formula & symmetry & system & functional & remark & surface energy [J/m²] \\
\hline
NbMn$_{2}$ & Fd-3m & (110) facet & r²SCAN+rVV10 & - & 2.54 \\
CsInCl$_{3}$ & Fm-3m & (110) facet & r2SCAN & - & 0.14 \\
CuAuGa$_{2}$Al$_{2}$ & P4mm & (102) facet & r2SCAN & - & 1.08 \\
TaReB$_{4}$ & P-6m2 & (10-10) facet & r2SCAN & - & 2.89 \\
Hf$_{3}$Ta$_{2}$InGaSi & P2$_{1}$/m & (10-1) facet & r2SCAN & - & 1.98 \\
Li$_{3}$Be$_{2}$(PO$_{4}$)F$_{4}$ & I-4 & (110) facet & r2SCAN & - & 0.68 \\
Cs$_{3}$Sc$_{3}$Ti$_{2}$S$_{10}$ & Cm & (100) facet & r²SCAN+rVV10 & - & 0.41 \\
IrTeO6 & R-3 & (11-23) surface & r2SCAN & - & 0.77 \\
Y$_{6}$Fe$_{3}$Ni & R-3m & (0001) facet & r2SCAN & - & 0.78 \\
Ni3Se4 & Fd-3m & (311) surface & r2SCAN & - & 0.66 \\
Ni$_{4}$Pd & Cm & (001) facet & r²SCAN+rVV10 & - & 2.22 \\
ScGaAl$_{2}$O$_{6}$ & Cm & (40-1) facet & r2SCAN & - & 1.12 \\
BiCoO$_{3}$ (bismuth cobaltite) & Pnma & (021) facet, spin polarisation off & r2SCAN & perhaps lowered by a distortion & 1.19 \\
ZrNb2Fe5 & R3m & (11-20) surface & r2SCAN & - & 2.55 \\
Cs$_{3}$SI & Pnma & (001) facet & r2SCAN & - & 0.14 \\
CuS$_{2}$ (copper disulfide) & P-42$_{1}$m & (001) facet & r²SCAN+rVV10 & - & 0.24 \\
NaBaTaTcO$_{6}$ & F-43m & (100) facet & r2SCAN & may be polar & 1.26 \\
Ca$_{2}$CuNiN$_{2}$ & P4$_{2}$/mnm & (113) facet & r2SCAN & - & 1.36 \\
Co4ZnGa3 & Im-3m & (110) surface & r2SCAN & - & 1.69 \\
inverse perovskite Ba$_{3}$SiO & - & (121) facet & r²SCAN+rVV10 & perhaps lowered by a distortion & 0.60 \\
Zr$_{2}$Co$_{2}$In & P4/mbm & (211) facet & r2SCAN & - & 1.88 \\
half-Heusler ScNiSb & - & (100) facet, spin polarisation off & r2SCAN & - & 1.55 \\
AgCuFe$_{2}$Te$_{4}$ & I-4 & (100) facet & r²SCAN+rVV10 & - & 0.47 \\
FeScO3 & P63/mmc & (10-11) surface & r²SCAN+U & - & 1.41 \\
Mn$_{4}$B$_{6}$O$_{12}$Te & I-43m & (110) facet & r²SCAN+U & - & 0.95 \\
Ti$_{2}$NbV & Fm-3m & (331) facet & r2SCAN & - & 2.08 \\
PoTeSe & P3m1 & (0001) facet & r²SCAN+rVV10 & - & 0.18 \\
In$_{2}$Ge$_{2}$Te & I4$_{1}$/amd & (110) facet & r²SCAN+rVV10 & - & 0.65 \\
MoMn$_{2}$Co$_{3}$B$_{3}$ & Pmma & (311) facet & r2SCAN & - & 2.74 \\
Y$_{2}$NiAs$_{2}$ & P6$_{3}$/mmc & (11-28) facet, spin polarisation off & r2SCAN & - & 1.21 \\
K3Mg4Ga4(NO)F24·H2O & P1 & (101) surface & r2SCAN & - & 0.46 \\
SmTc$_{2}$Si$_{2}$ & I4/mmm & (116) facet & r2SCAN & - & 1.78 \\